Simulation summary

single gas-phase pair of neutral Zn and Mo atoms, most stable electronic state found, E = 0 for the dissociated atoms; scalar-relativistic r2SCAN (remark: not checked against measurements); two-body interaction energy at 0.7 Å separation: 580.6 eV; two-body interaction energy at 0.8 Å separation: 339.6 eV; two-body interaction energy at 0.9 Å separation: 209.2 eV; two-body interaction energy at 1 Å separation: 133.2 eV; two-body interaction energy at 1.1 Å separation: 85.98 eV; two-body interaction energy at 1.2 Å separation: 56.03 eV
single gas-phase pair of neutral Sc and Rb atoms, most stable electronic state found, E = 0 for the dissociated atoms; scalar-relativistic r2SCAN (remark: not checked against measurements); two-body interaction energy at 0.6 Å separation: 790.9 eV; two-body interaction energy at 0.7 Å separation: 494.6 eV; two-body interaction energy at 0.8 Å separation: 318.4 eV; two-body interaction energy at 0.9 Å separation: 207.1 eV; two-body interaction energy at 1 Å separation: 136.6 eV; two-body interaction energy at 1.1 Å separation: 92.71 eV
single gas-phase pair of neutral Mg and Tc atoms, most stable electronic state found, E = 0 for the dissociated atoms; scalar-relativistic ωB97M-V (remark: not checked against measurements); two-body interaction energy at 0.5 Å separation: 1016.7 eV; two-body interaction energy at 0.6 Å separation: 565.1 eV; two-body interaction energy at 0.7 Å separation: 341.0 eV; two-body interaction energy at 0.8 Å separation: 218.2 eV; two-body interaction energy at 0.9 Å separation: 143.6 eV; two-body interaction energy at 1 Å separation: 94.66 eV
single gas-phase pair of neutral B and Bi atoms, most stable electronic state found, E = 0 for the dissociated atoms; scalar-relativistic ωB97M-V (remark: not checked against measurements); two-body interaction energy at 0.2 Å separation: 6617.4 eV; two-body interaction energy at 0.25 Å separation: 4133.3 eV; two-body interaction energy at 0.3 Å separation: 2729.4 eV; two-body interaction energy at 0.35 Å separation: 1860.4 eV; two-body interaction energy at 0.4 Å separation: 1311.6 eV; two-body interaction energy at 0.45 Å separation: 954.0 eV
single gas-phase pair of neutral Cl and Rh atoms, most stable electronic state found, E = 0 for the dissociated atoms; scalar-relativistic CCSD(T) (remark: not checked against measurements); two-body interaction energy at 0.3 Å separation: 5438.3 eV; two-body interaction energy at 0.35 Å separation: 3777.3 eV; two-body interaction energy at 0.4 Å separation: 2629.2 eV; two-body interaction energy at 0.45 Å separation: 1880.3 eV; two-body interaction energy at 0.5 Å separation: 1382.7 eV; two-body interaction energy at 0.6 Å separation: 795.0 eV
single gas-phase pair of neutral Al and Nb atoms, most stable electronic state found, E = 0 for the dissociated atoms; scalar-relativistic PBE0 (remark: not checked against measurements); two-body interaction energy at 1.8 Å separation: 2.674 eV; two-body interaction energy at 2 Å separation: 0.208 eV; two-body interaction energy at 2.2 Å separation: -1.308 eV; two-body interaction energy at 2.4 Å separation: -1.912 eV
single gas-phase pair of neutral B and Ca atoms, most stable electronic state found, E = 0 for the dissociated atoms; scalar-relativistic CCSD(T) (remark: not checked against measurements); two-body interaction energy at 0.1 Å separation: 7535.9 eV; two-body interaction energy at 0.125 Å separation: 5309.6 eV; two-body interaction energy at 0.15 Å separation: 3940.0 eV; two-body interaction energy at 0.2 Å separation: 2376.9 eV; two-body interaction energy at 0.25 Å separation: 1525.0 eV; two-body interaction energy at 0.3 Å separation: 1017.8 eV
single gas-phase pair of neutral Ge and Nb atoms, most stable electronic state found, E = 0 for the dissociated atoms; scalar-relativistic PBE0 (remark: not checked against measurements); two-body interaction energy at 0.7 Å separation: 614.5 eV; two-body interaction energy at 0.8 Å separation: 368.8 eV; two-body interaction energy at 0.9 Å separation: 232.4 eV; two-body interaction energy at 1 Å separation: 149.8 eV; two-body interaction energy at 1.1 Å separation: 97.25 eV; two-body interaction energy at 1.2 Å separation: 62.83 eV